Computed values

Si substituting for Ni at the coincidence interface of NiAl(110) with bcc Ta(110), one solute per 0.70 nm² of interface, lattice-matched at 2:3 surface cells with a 0° twist, mismatch strain of 0.1% and 0.1% taken up by Ta / r2SCAN meta-GGA (remark: not checked against measurements; an idealized interface, with no sites tried inside the Ta; a lower, rearranged form isn't counted; the conductor would break within itself first) / ΔE_FS of a substitutional solute, bulk NiAl site to NiAl fracture surface (negative if bound) -1.37 eV